Calculated properties

Crystal  Space group  Case  Functional  Remark  Result
Ag2AuPt  P4/mmm  -  DFT-LDA  -  volume 16 Å³/atom
CaRhSn  P4/nmm  -  HSE06 hybrid DFT  without LO-TO splitting  top optical phonon 210 cm-1
CuLa2NZn  P4/mmm  -  PBEsol+SOC  -  density of states within about 0.4 eV of the Fermi level 0.641 states/eV per atom
Au2CdSnTe4  I-42m  -  optB88-vdW  doubtful: it includes the strain energy of another functional's geometry  energy of formation -0.1 eV/atom
lithium indium ditelluride  P-3m1  -1.5% strain applied along the [11-20] axis  PET-OMat-S (machine-learned potential)  without LO-TO splitting  top optical phonon 216 cm-1
C3NbTa2W3  P3m1  -  DFT-LDA  -  density of states within about 0.2 eV of the Fermi level 0.322 states/eV per atom
YNiP2  I-4m2  -  WC  -  computed band gap 0.0 eV
caesium nitrite  Imm2  -  DFT (PBEsol)  -  lowest optical phonon at the zone centre (negative if imaginary) 45.99 cm⁻¹; mean electronic relative permittivity 2.171; long-wavelength refractive index (mean over directions) 1.473